Computed values

Within r²SCAN+rVV10 with spin–orbit coupling, Zn on the Sn site with a neighbouring S vacancy in a free-standing 1T-SnS2 monolayer (remark: the same atoms are lower as another defect; an unsure charge correction; such values missed their lab check) is found to have a (0/+2) CTL above the VBM of 0.18 eV, a (0/+2) CTL below the CBM of 1.78 eV and a CTL (+2/0) w.r.t. vacuum of -6.93 eV.